First-principles data

## Al2 S3 in R-3c, neutral Al vacancy (V_Al), 30-atom cell
r²SCAN results
remark: doubtful: the moment doesn't fit the electron count, so bands are partly filled on this k-mesh
calculated largest gap near EF: 2.382 eV
calculated HOMO-LUMO gap: 0.000 eV
measured: undoped Al2 S3 (wurtzite): band gap = 4.1 eV (298 K)

## Mo1 S2 Se6 W3 in Pm
HSE06@PBE results
calculated largest gap near EF: 1.240 eV
calculated HOMO-LUMO gap: 1.240 eV

## O4 Sc1 Ta1 in Cmmm, neutral O vacancy (V_O) (next to 1 Sc and 2 Ta), under -1.6% of biaxial strain in the (001) plane ({001} on the underlying tetragonal axes), 24-atom cell
PBEsol results
calculated largest gap near EF: 2.219 eV
calculated HOMO-LUMO gap: 0.146 eV

## C2 K2 Pt1 in P-3m1, under +2% of biaxial strain in the (0001) plane
PBE results
calculated largest gap near EF: 0.875 eV
calculated HOMO-LUMO gap: 0.875 eV

## As6 Ga5 In1 in P31m
PW91 results
calculated largest gap near EF: 0.310 eV
calculated HOMO-LUMO gap: 0.310 eV

## sphalerite ZnSe, Au-for-Zn substitution (Au_Zn), 1 in 16
PBE results
calculated largest gap near EF: 0.789 eV
calculated HOMO-LUMO gap: 0.000 eV
measured: undoped ZnSe (F-43m): band gap = 2.8 eV (bulk)

## O2 Si1 in P1, neutral O vacancy (V_O) (site 3 of 8), 24-atom cell
RPBE results
calculated largest gap near EF: 5.140 eV
calculated HOMO-LUMO gap: 5.140 eV
measured: undoped O2 Si1 (quartz, P3121): band gap = 9.0 eV (approximate)

## Hf1 O8 Zr3 in I-42m, Bi-for-Zr substitution (Bi_Zr) (site 1 of 2), 16.7% Bi
HSEsol results
calculated largest gap near EF: 3.566 eV
calculated HOMO-LUMO gap: 0.925 eV
total spin magnetic moment of the cell: 1 Bohr magnetons
maximum atom-resolved spin moment: 0.146 Bohr magnetons

## CsCl-type CsH, neutral H vacancy (V_H), 32-atom cell
PBE0@PBE results
calculated largest gap near EF: 2.271 eV
calculated HOMO-LUMO gap: 1.563 eV
total spin magnetic moment of the cell: 1 Bohr magnetons
maximum atom-resolved spin moment: 0.008 Bohr magnetons
measured: CsH (Fm-3m): band gap = 4.4 eV (at zero pressure)

## cubic BaCl2 in Fm-3m, K substituting for Ba, 25% K
HSE06 results
calculated largest gap near EF: 6.213 eV
calculated HOMO-LUMO gap: 0.000 eV
total spin magnetic moment of the cell: 1 Bohr magnetons
maximum atom-resolved spin moment: 0.125 Bohr magnetons

## Cd2In3GaO8 in R-3m, neutral In interstitial, 28-atom cell
PBEsol results
calculated largest gap near EF: 0.217 eV
calculated HOMO-LUMO gap: 0.000 eV

## Cl1 N1 Zr1, Br-for-Cl substitution (Br_Cl) in a sheet, 1 in 8
PBEsol results
calculated largest gap near EF: 1.785 eV
calculated HOMO-LUMO gap: 1.785 eV

## Pd1 S1 Se1 in P212121, neutral Se-on-S antisite defect (Se_S), 24-atom cell
LAK results
calculated largest gap near EF: 0.214 eV
calculated HOMO-LUMO gap: 0.214 eV
measured: undoped Pd1 S1 Se1 (PdS2 type): band gap = 0.65 eV

## Hf3S4Se2, Br substituting for S (site 3 of 4) in a sheet, 1 in 12
HSE03 results
calculated largest gap near EF: 1.329 eV
calculated HOMO-LUMO gap: 0.000 eV
maximum atom-resolved spin moment: 0.118 Bohr magnetons

## K1 Li2 Na1 Se2 in P4mm, under +1% of biaxial strain in the (001) plane
HSE06 results
calculated largest gap near EF: 3.074 eV
calculated HOMO-LUMO gap: 3.074 eV

## Li3 S3 Sb1 in R-3
revPBE results
calculated largest gap near EF: 2.139 eV
calculated HOMO-LUMO gap: 2.139 eV